First-principles data

h-BN-like AlN with 4.17% Nd substitution on the cation sublattice, layers constrained to be planar (fully relaxed, single Al46Nd2N48 SQS) was studied in r2SCAN meta-GGA (remark: not checked against measurements), where its energy relative to the wurtzite phase equals 262.1 meV per formula unit.
Zn/Sn co-substituted AlN in the layered hexagonal phase, kept flat, with cation-site fractions of 8.33% and 8.33%, respectively (fully relaxed, single Al40Zn4Sn4N48 SQS) was studied in r2SCAN meta-GGA (remark: not checked against measurements), where its energy relative to the wurtzite phase equals 269.1 meV per formula unit.
Within r2SCAN+rVV10, magnesium and molybdenum co-doped AlN, rocksalt phase, at 37.5% and 12.5% of the cation sites, respectively (fully relaxed, single Al24Mg18Mo6N48 SQS) (remark: this method missed its lab check; an electronic state is unsure; a structure has almost no gap, so the k-mesh may be too coarse) is found to have an energy relative to the wurtzite phase of -7.0 meV per formula unit.
zinc blende ZnO with Na on 4.17% of the cation sites and In on 4.17% of the cation sites (stress-free, one quasi-random Zn44Na2In2O48 cell) was studied in r2SCAN meta-GGA (remark: not checked against measurements), where its energy relative to the wurtzite phase equals 30.4 meV per formula unit.
Within HSE06 on r2SCAN+rVV10 geometries, Be/Si co-substituted GaN in the layered hexagonal phase, kept flat, with cation-site fractions of 4.17% and 4.17%, respectively (fully relaxed, single Ga44Be2Si2N48 SQS) (remark: not checked against measurements) is found to have an energy relative to the wurtzite phase of 483.2 meV per formula unit.
Within DFT-LDA, magnesium and tungsten co-doped GaN, rocksalt phase, at 37.5% and 12.5% of the cation sites, respectively (fully relaxed, single Ga24Mg18W6N48 SQS) (remark: the same calculation in r2SCAN+rVV10 missed its lab check) is found to have an energy relative to the wurtzite phase of 136.4 meV per formula unit.
Zn/Ge co-substituted AlN in the layered hexagonal phase, kept flat, with cation-site fractions of 12.5% and 12.5%, respectively (fully relaxed, single Al36Zn6Ge6N48 SQS) was studied in r2SCAN meta-GGA (remark: not checked against measurements), where its energy relative to the wurtzite phase equals 307.9 meV per formula unit.
Within DFT-LDA, zinc blende GaN with As on 4.17% of the anion sites (stress-free, Ga48N46As2 cell) (remark: not checked against measurements) is found to have an energy relative to the wurtzite phase of 12.5 meV per formula unit.